{"compound": "(2×1)-reconstructed Si(100) surface with each dimer atom capped by one Cl", "system": "surface Si atom (bonded to 2 Si, and to 2 O of the adsorbate; 1.1 Å below the adsorbate-free surface's top heavy atom) beside intact adsorbed RuO4, adsorbate coverage of 0.85 per nm²", "method": "r²SCAN on r²SCAN+rVV10 geometries", "remark": "at best metastable, as a reacted form is lower; a bond of the surface opens", "Bader charge of Si (ground state) [e]": 1.66, "Bader charge of Si (with the core hole, counting its charge) [e]": 0.92}
{"compound": "α-cristobalite SiO2(101) with 4.9 Si-H per nm²", "system": "surface Si atom (bonded to H and 3 O; 0.5 Å below the surface's top heavy atom; one of 4 alike)", "method": "r²SCAN on r²SCAN+rVV10 geometries", "Bader charge of Si (ground state) [e]": 3.10, "Bader charge of Si (with the core hole, counting its charge) [e]": 3.05}
{"compound": "β-Si3N4", "system": "Ge(N), net charge +3, at the N lattice position having 3 Si atoms 1.73 to 1.74 Å away", "method": "r²SCAN", "remark": "the vacancy's electrons may be shared out unevenly", "Bader charge of Si (mean over 2 atoms 2.1 Å from the defect's centre) [e]": 2.39, "Bader charge of N (mean over 2 atoms 2.4 Å from the defect's centre) [e]": -2.24, "Bader charge of Si (one atom 2.6 Å from the defect's centre) [e]": 3.07, "Bader charge of N (mean over 2 atoms 2.7 Å from the defect's centre) [e]": -2.29, "Bader charge of N (mean over 2 atoms 3.0 Å from the defect's centre) [e]": -2.31, "Bader charge of N (one atom 3.2 Å from the defect's centre) [e]": -2.27}
{"compound": "bare 4H-SiC(11-20)", "system": "surface Si atom (bonded to 3 C; 0.3 Å below the surface's top heavy atom; one of 8 alike)", "method": "r²SCAN on r²SCAN+rVV10 geometries", "Bader charge of Si (ground state) [e]": 2.59, "Bader charge of Si (with the core hole, counting its charge) [e]": 1.79, "range of the initial-state Si 2p3/2 shifts over the like atoms (highest less lowest) [eV]": 0.28}
{"compound": "bare NiSi(010), in the setting Pnma, whose b is the shortest axis", "system": "surface Si atom (bonded to 4 Ni and Si, and to Si of the adsorbate; 0.1 Å above the adsorbate-free surface's top heavy atom) beside reacted Si2Cl6 (split into Cl4Si2 (on Ni and Si) and 2 × Cl (on Si)), coverage 0.89 per nm²", "method": "r²SCAN on r²SCAN+rVV10 geometries", "remark": "the thin slab distorts; the surface is metastable, as it has a lower form; other products may be lower", "Bader charge of Si (ground state) [e]": 0.53, "Bader charge of Si (with the core hole, counting its charge) [e]": -0.62}
{"compound": "pristine CoSi2(111) terminated by a complete Si–Co–Si triple layer", "system": "Si atom (bonded to 4 O, and to Co of the surface) of intact adsorbed Si(OEt)4, adsorbate coverage of 0.91 per nm²", "method": "r²SCAN on r²SCAN+rVV10 geometries", "Bader charge of Si (ground state) [e]": 2.44, "Bader charge of Si (with the core hole, counting its charge) [e]": 2.16, "adsorbate's gain of Bader electrons with the core hole (which overstates the charge transfer)": 0.87}